tantalum diselenide (TaSe2), two-dimensional crystal, double layer, 180° relative rotation, Se facing a hollow of the other layer | LDA | theoretical band gap: 0.00 eV
In2Ga4AsPSb4 in No. 156, 1/1 superlattice | r²SCAN (remark: doubtful: the gap is so narrow that the bands may be inverted) | average electron effective mass: 0.03 m0
AgPt in Pmmn, 2 + 2 superlattice | PBEsol | volume per atom: 15.7 Å³ per atom
SnGe3Te2Se2 in No. 6 | rev-vdW-DF2 | directionally averaged hole effective mass (harmonic mean): 0.433 m0
Cr2Se2Te, two-dimensional crystal, 2L, twist angle 0°, Te aligned over a subsurface Se atom | HSE06 | net spin moment: 1.20 μ_B/atom
Ge2SbBiSe5, two-dimensional crystal | r2SCAN+rVV10 | formation energy from the elements: -0.24 eV/atom
platinum diarsenide (PtAs2) in No. 15 | PBEsol | isotropic shear modulus μ (Hill approximation): 52.75 GPa | Hill Young's modulus EH: 135.3 GPa | highest phonon frequency at q = 0 for the cell used in the calculation: 290.3 cm^-1 | Poisson's ratio νH in the Hill approximation: 0.282 | vL (polycrystal): 4.223 km s⁻¹ | transverse acoustic velocity vT in polycrystalline form: 2.326 km s⁻¹
MgZnSe2 in Pmc21, 3 + 3 superlattice | BLYP+D3 | directionally averaged hole effective mass (harmonic mean): 0.434 m0
titanium zirconium nitride (TiZrN2) in No. 12 | PET-OMat-S (machine-learned potential) | formation energy from the elements: -1.75 eV/atom
In4P2SbAs in P-4m2, 1 + 1 superlattice | PBE | formation energy from the elements: -0.17 eV/atom
Nb-W-Mo compound NbWMo6 in No. 47, 1/1 superlattice | PET-OMAD-S (machine-learned potential) | volume per atom: 15.6 Å³ per atom
Ti-Nb-Mo compound TiNbMo2 in No. 12 | LDA (remark: doubtful: it includes the strain energy of another functional's geometry) | formation energy from the elements: -0.07 eV/atom
Hf2TiSnC2O2 in No. 6, 2/2 superlattice | r²SCAN | mean interatomic distance between titanium and its 6 nearest neighbouring atoms: 2.306 angstrom | mean interatomic distance between tin and its 6 nearest neighbouring atoms: 2.665 angstrom
MgZnSi2O6 in No. 8, 1/1 superlattice | PBE | average electron effective mass: 0.36 m0
bismuth aluminum oxide (BiAlO3) in No. 160 | r²SCAN (remark: doubtful: it includes the strain energy of another functional's geometry) | formation energy from the elements: -2.33 eV/atom
titanium disulfide (TiS2), two-dimensional crystal, 2L, θ = 180°, S atop S | SCAN (remark: doubtful: so small a gap may close between the k-points) | theoretical band gap: 0.03 eV
InSbSeTe2, sheet, two layers, parallel, Te over Te | PBE+D3(BJ) (remark: doubtful: the gap is so narrow that the bands may be crossed or inverted) | theoretical band gap: 0.11 eV
BiSbSe2Te, two-dimensional crystal | PBE+D3(BJ) | theoretical band gap: 0.91 eV
FeNiB2 in Pmc21 | PET-OMat-S (machine-learned potential) | formation energy from the elements: -0.30 eV/atom
In2AlNSb2 in No. 119 | LDA | formation energy from the elements: 0.04 eV/atom
SnMgSiGeN4 in No. 6, 2/2 superlattice | r²SCAN | mean interatomic distance between germanium and its 4 nearest neighbouring atoms: 1.856 angstrom | mean interatomic distance between silicon and its 4 nearest neighbouring atoms: 1.750 angstrom
tin zinc telluride (SnZnTe2), two-dimensional crystal, parallel-stacked bilayer, Te on top of Zn | HSEsol | theoretical lowest direct bandgap: 1.119 eV
cesium palladium platinum carbide (Cs4PdPtC4) in No. 164, 1/1 superlattice | rSCAN (remark: doubtful: it includes the strain energy of another functional's geometry) | formation energy from the elements: -0.12 eV/atom
InGaSeTe, two-dimensional crystal, bilayer, 180° twist, Te on top of In | optB88-vdW | theoretical band gap: 0.98 eV